Task: estimate the r2SCAN result for PdBaGeSi2 (space group I4mm) (remark: metallic, and in good metals electrons carry most of the heat).
Answer: electron thermal conductivity ke at 300 K (WF law) 27 W/m·K, bulk/shear modulus ratio 1.74, longitudinal sound velocity 4.74 km s⁻¹, vt 2.70 km s⁻¹, average sound speed v_avg 3.01 km s⁻¹, Debye temperature TD 326 K and glass limit of κ_lat 0.75 W/m·K

Task: estimate the r2SCAN result for Sn2Pd3S2 (space group I213).
Answer: imaginary dielectric function ε2 (interband only) at 3 eV 12 and imaginary dielectric function ε2 (interband only) at 5 eV 6.1